Computed values

HSE06+D3(BJ) predicts that a neutral Sb vacancy in a sheet of SbTeCl (36-atom cell) (remark: doubtful) has an electron affinity χ of 5.06 eV. MS1 predicts that Hf3Fe8Ga [Cm] has an electronic DOS in a window of about ±0.4 eV centered on the Fermi energy of 0.695 states/eV per atom, a spin polarization P close to the Fermi level of -10.47 % and a highest spin moment of any atom of 2.089 μB. DFT-PBEsol predicts that the (100) face of orthorhombic ordered HgSe0.5Te0.5 [Pmn21] (13.4-Å-thick slab) has a γ_surf of 0.21 J m-2. DFT (LDA) gives Li2Cd2Ti [P4/m] a theoretical bandgap energy of 0.00 eV. DFT-HSE06 predicts that the (001) face of tetragonal CaPd4Ge2 [P42/mnm] (3.9-Å-thick slab) (remark: doubtful: it includes the strain energy of another functional's geometry) has a γ_surf of 1.30 J m-2. HISS predicts that the (10-10) surface of La3CSb [P63/mmc] (12.1 Å film) has an electronic DOS in a window of about ±0.2 eV centered on the Fermi energy of 0.888 states/eV per atom. DFT (LDA) gives rhombohedral SnGe3PbC5 [R3m] a theoretical bandgap energy of 0.00 eV. DFT-HSE06 gives tetragonal Cu3In [I4/mmm] a theoretical bandgap energy of 0.00 eV. optB88-vdW predicts that the (11-20) face of trigonal Sc3HfSn2C2 [P3m1] (6.7-Å-thick slab) has an electronic DOS in a window of about ±0.2 eV centered on the Fermi energy of 0.488 states/eV per atom. r2SCAN+SOC gives a neutral N(i) center in tetragonal Mg14AgIn [P4/mmm] (supercell size: 32 atoms, reference: pure elements) (remark: doubtful: it includes the strain energy of another functional's geometry) a formation enthalpy of -1.54 eV. r2SCAN-L gives a neutral Va(F) center in cubic AgTeF6 [Fm-3m] (32-atom simulation cell) an electronic DOS in a window of about ±0.4 eV centered on the Fermi energy of 0.159 states/eV per atom. DFT-PBEsol gives a Cu(Ni) center (site 1 of 3) in hexagonal CoNi7 [P-6m2] (substituted fraction x = 1/21) a lattice parameter a of 4.908 Å, a unit-cell parameter c of 4.008 Å, a ⟨d⟩ from the doped site to its 12 NNs of 2.464 Å and a ΔV/V (per-atom volumes) of 0.328 %. DFT-PBEsol gives a neutral Ni(Ge) center (6-fold site) in monoclinic Y3Ni7Ge4 [C2/m] (supercell size: 28 atoms, reference: pure elements) a formation enthalpy of 1.33 eV. DFT (LDA) predicts that the (100) surface of CaZn2GaAl [I-4m2] (6.1 Å film) has an electronic DOS in a window of about ±0.2 eV centered on the Fermi energy of 0.574 states/eV per atom. SCAN+rVV10 gives monoclinic Hf4Zr2C3O2 [C2] a theoretical bandgap energy of 0.00 eV. DFT-PBEsol predicts that a Ga(Au) center (site 1 of 3) in tetragonal Mg4YAu5 [P4/mmm] (substituted fraction x = 1/20) has an electronic DOS in a window of about ±0.4 eV centered on the Fermi energy of 0.380 states/eV per atom. DFT (LDA) gives the (010) surface of Hf2ZrTiN2 [Amm2] (7.5 Å film) an electronic DOS in a window of about ±0.2 eV centered on the Fermi energy of 0.870 states/eV per atom. DFT-PBEsol gives CrFe3Ir4 [I4/mmm] (remark: doubtful) a lattice parameter a of 3.736 Å, a unit-cell parameter c of 14.41 Å, a density ρ of 16.32 g cm⁻³, a mean nearest-neighbour (NN) spacing of 2.583 Å and a smallest interatomic separation of 2.578 Å. MACE-MPA-0 (machine-learned potential) predicts that LaPdAgSn2 [P4/nmm] has a V/N of 24.0 Å3/atom. DFT-r2SCAN gives a neutral Va(Bi) center in orthorhombic Cs2LiBi [Cmcm] (32-atom simulation cell) (remark: doubtful) a theoretical largest gap near EF of 0.491 eV. DFT-HSE06 predicts that a slab cut parallel to the (10-10) plane of CaMgAu2 (roughly 9 angstroms thick, using the ordered phase's crystallographic axes, outermost gold atoms replaced by zinc) has an electronic DOS in a window of about ±0.2 eV centered on the Fermi energy of 0.488 states/eV per atom. DFT (LDA) predicts that a neutral Va(Bi) center in a sheet of ZnBi2F12 (supercell size: 30 atoms, reference: pure elements) (remark: doubtful: it includes the strain energy of another functional's geometry) has a formation enthalpy of 12.99 eV. MS1 gives tetragonal Mn4Ir2Co4NiPdGa4 [I-42m] a net spin moment of 1.16 Bohr magnetons per atom. TM gives a neutral Va(Rb) center in tetragonal Rb2UO4 [I4/mmm] (supercell size: 35 atoms, reference: pure elements) (remark: doubtful: it includes the strain energy of another functional's geometry) a formation enthalpy of 4.09 eV.